First-principles data

Within r2SCAN, a Nb₆CuTe(111) slab (Pm3̄) is found to have a surface energy σ of 1.85 J/m^2.
a Ta₆Ni₁₆Ge₃As₄(112) slab (I4/mmm) (without spin polarization) was studied in r2SCAN, where its surface energy σ equals 1.87 J/m^2.
a double perovskite Mn₂FeSbO₆(001) slab was studied in r²SCAN+U, where its surface energy σ equals 1.27 J/m^2.
a Zr₂TiSi(001) slab (P4₂/n) was studied in r2SCAN, where its surface energy σ equals 1.77 J/m^2.
Within r²SCAN+rVV10, an Y₂HfS₅(001) slab (Pnma) is found to have a surface energy σ of 0.70 J/m^2.
a Ra₂InPaO₆(100) slab (Fm3̄m) was studied in r2SCAN, where its surface energy σ equals 1.01 J/m^2.
a Ba₆Ti₃Te₂O₁₈(010) slab (Cm) was studied in r2SCAN, where its surface energy σ equals 0.98 J/m^2.
a FeCoSi₂(201) slab (P2₁) was studied in r2SCAN, where its surface energy σ equals 2.20 J/m^2.
A (112̄0) slab of Ca₈Ga₁₂O₂₅(O₂) (R3m) was studied in r2SCAN, where its surface energy σ equals 1.32 J/m^2.
Within r2SCAN, a La₃Si₆N₁₁(110) slab (P4bm) is found to have a surface energy σ of 2.14 J/m^2.
a CdIn₂SnAs₄(102) slab (I4̄2m) was studied in r²SCAN+rVV10, where its surface energy σ equals 0.70 J/m^2.
Within r2SCAN, the (10-17) surface of CaGa2Sb2 (R-3m) is found to have a surface energy σ of 0.56 J/m^2.
Within r2SCAN, a La₃Mg₃Ni₂Rh(101̄0) slab (P6̄2m) (without spin polarization) is found to have a surface energy σ of 0.94 J/m^2.
a TiTa₂CN₂(101̄2) slab (P6₃/mmc) was studied in r2SCAN, where its surface energy σ equals 2.57 J/m^2.
Within r2SCAN, a Zn₂SeS(011̄8) slab (R3m) is found to have a surface energy σ of 0.47 J/m^2.
a NiCu₁₆ZnGe₆(101) slab (Pm) (without spin polarization) was studied in r2SCAN, where its surface energy σ equals 1.12 J/m^2.
Within r2SCAN, a BaZr₂Ir₃PtAl₂(001) slab (P4/nmm) is found to have a surface energy σ of 0.20 J/m^2.
The (010) surface of AlSi2C2N (Cmc21) was studied in r²SCAN+rVV10, where its surface energy σ equals 2.75 J/m^2.
a Mg₂Ni₃Pt(110) slab (Cmcm) was studied in r2SCAN, where its surface energy σ equals 1.61 J/m^2.
Within r²SCAN+U, a Ca₇Mn₈Si₁₇O₄₈(110) slab (P1) is found to have a surface energy σ of 0.77 J/m^2.
a Mg₈MoSn₇Sb₁₅Te(011) slab (P1) was studied in r2SCAN, where its surface energy σ equals 0.44 J/m^2.
Within r2SCAN, the (100) surface of Zr3Ni6Al2 (Im-3m) (no spin) is found to have a surface energy σ of 2.28 J/m^2.
Within PBEsol, a VW(210) slab (Pm3̄m) is found to have a surface energy σ of 3.55 J/m^2.
an Ac₄O₅Te(0001) slab (P3̄m1) was studied in r2SCAN, where its surface energy σ equals 0.74 J/m^2.
Within r2SCAN, the (100) surface of PtSbAs (Pnma) is found to have a surface energy σ of 0.83 J/m^2.
a Tl₈TiO₆(42̄2̄3) slab (R3̄) was studied in r²SCAN+rVV10, where its surface energy σ equals 0.35 J/m^2.
a Re₂P(100) slab (Pnma) was studied in r2SCAN, where its surface energy σ equals 2.50 J/m^2.
Within r2SCAN, a KPtGa₆(201) slab (P4/nmm) is found to have a surface energy σ of 0.76 J/m^2.
Within r2SCAN, a gadolinium diboride(112̄1) slab (P6/mmm) is found to have a surface energy σ of 1.60 J/m^2.
a SnSiS₄(112) slab (I4̄) was studied in r2SCAN, where its surface energy σ equals 0.41 J/m^2.
Within r2SCAN, the (110) surface of Zn15Hf16RuO48 (P1) (remark: may be polar) is found to have a surface energy σ of 1.57 J/m^2.
a Cu₃PaTe₄(310) slab (P4̄3m) was studied in r²SCAN+rVV10, where its surface energy σ equals 0.43 J/m^2.